{"formula": "Hf3Mn2Pd", "sg": "P4/mmm", "xc": "GGA-PBEsol", "near-Fermi-level density of states (DOS, window half-width ≈ 0.2 eV) [states/eV per atom]": 0.563}
{"formula": "Zr2TaMn3", "sg": "P4/mmm", "xc": "GGA-PBEsol", "near-Fermi-level density of states (DOS, window half-width ≈ 0.2 eV) [states/eV per atom]": 0.937, "spin polarisation of the electronic states near the Fermi level [%]": -19.37}
{"formula": "CrMoCN", "sg": "P3m1", "case": "+1% (0001) biaxial strain", "xc": "GGA-PBEsol", "near-Fermi-level density of states (DOS, window half-width ≈ 0.2 eV) [states/eV per atom]": 0.499, "average v_F [10⁵ m/s]": 4.063, "ΔE vs. the undeformed cell [meV atom⁻¹]": 3.917, "average in-plane stress (tensile positive) [GPa]": 7.042}
{"formula": "LuGa2Al2", "sg": "I4/mmm", "case": "-1% (001) biaxial strain", "xc": "GGA-PBEsol", "remark": "doubtful", "near-Fermi-level density of states (DOS, window half-width ≈ 0.2 eV) [states/eV per atom]": 0.353}
{"formula": "Hf2NbSe6", "sg": "C2/m", "xc": "r2SCAN+D3(BJ)", "near-Fermi-level density of states (DOS, window half-width ≈ 0.2 eV) [states/eV per atom]": 0.355}
{"formula": "Ca2Au2Ga3Al", "sg": "Cm", "xc": "r²SCAN", "near-Fermi-level density of states (DOS, window half-width ≈ 0.2 eV) [states/eV per atom]": 0.283}
{"formula": "B2 TiIr", "case": "under 4 GPa pressure", "xc": "r2SCAN+rVV10", "near-Fermi-level density of states (DOS, window half-width ≈ 0.2 eV) [states/eV per atom]": 1.676}
{"formula": "CsTlTaCl6", "sg": "P3m1", "case": "-1.5% (0001) biaxial strain", "xc": "r2SCAN-L", "near-Fermi-level density of states (DOS, window half-width ≈ 0.2 eV) [states/eV per atom]": 1.091, "ΔE vs. the undeformed cell [meV atom⁻¹]": 2.708, "average in-plane stress (tensile positive) [GPa]": -0.809}
{"formula": "Ni4Sn3In", "sg": "Cm", "xc": "SG4", "near-Fermi-level density of states (DOS, window half-width ≈ 0.2 eV) [states/eV per atom]": 0.493}
{"formula": "Ag4AuSnSb2", "sg": "P-4m2", "xc": "HSE", "near-Fermi-level density of states (DOS, window half-width ≈ 0.2 eV) [states/eV per atom]": 0.245}
{"formula": "TaIr2In", "sg": "P4/mmm", "case": "on the lattice of TaCo2In", "xc": "GGA-PBEsol", "near-Fermi-level density of states (DOS, window half-width ≈ 0.2 eV) [states/eV per atom]": 1.097, "average v_F [10⁵ m/s]": 3.210}
{"formula": "RhAl2Cu2", "sg": "P4/m", "case": "-1% (001) biaxial strain", "xc": "LDA+SOC", "near-Fermi-level density of states (DOS, window half-width ≈ 0.2 eV) [states/eV per atom]": 0.415}
{"formula": "BaPt3Cu2", "sg": "P6/mmm", "xc": "GGA-PBEsol", "near-Fermi-level density of states (DOS, window half-width ≈ 0.2 eV) [states/eV per atom]": 0.532}
{"formula": "Y4CuAuZn2", "sg": "Pmm2", "case": "on the lattice of Y4CdAuZn2", "xc": "SOGGA", "near-Fermi-level density of states (DOS, window half-width ≈ 0.2 eV) [states/eV per atom]": 0.768}
{"formula": "Y4Pt3Ga", "sg": "Pmm2", "case": "-2% (001) biaxial strain", "xc": "DFT-LDA", "near-Fermi-level density of states (DOS, window half-width ≈ 0.2 eV) [states/eV per atom]": 0.734}
{"formula": "ZrAgSn", "sg": "P-62m", "xc": "N12", "remark": "doubtful", "near-Fermi-level density of states (DOS, window half-width ≈ 0.2 eV) [states/eV per atom]": 0.612}